Calculated properties

compound & system & theory & remark & energy of the most strongly bound state found (relative to the separated reactants) [eV] & reaction energy (from the most strongly bound state found to the separated products) [eV] \\
\hline
fluorinated bixbyite In2O3(111), F areal density 3.4 × 10¹⁴ cm⁻² & ligand transfer F* + AlCl(CH3)2 → Cl* + AlF(CH3)2, which hands Cl to a top In atom (originally bonded to 3 O and 3 F), surface unit cell of 1.78 nm² & r2SCAN+rVV10 & not checked against measurements & -3.00 & 2.40 \\
LaF3(0001) & ligand transfer F* + BF2Cl → Cl* + BF3, which hands Cl to a top La atom (originally bonded to 9 F), 1.33 nm² cell & r2SCAN+rVV10 & not checked against measurements & -2.16 & 1.36 \\